Ti4AlSiN2 in Pmma by DFT (r2SCAN) -> shear modulus 128 GPa, Young's modulus 310 GPa
α-Cs2MoO4 by r2SCAN+U -> shear modulus 7 GPa, Young's modulus 20 GPa
Ta4CoSi in P4/nbm by DFT (r2SCAN) -> shear modulus 131 GPa, Young's modulus 328 GPa
Sb2S3 in R-3m by r2SCAN+rVV10 -> shear modulus 22 GPa, Young's modulus 56 GPa
Sc4In2O9 in P-3c1 by DFT (r2SCAN) -> shear modulus 79 GPa, Young's modulus 208 GPa
As2Te2Se in P2_1/c by r2SCAN+rVV10 -> shear modulus 14 GPa, Young's modulus 34 GPa
CaCoO3 in Pnma by DFT (r2SCAN) -> shear modulus 89 GPa, Young's modulus 229 GPa
NaCa2N in P-3m1 by r2SCAN+rVV10 -> shear modulus 12 GPa, Young's modulus 31 GPa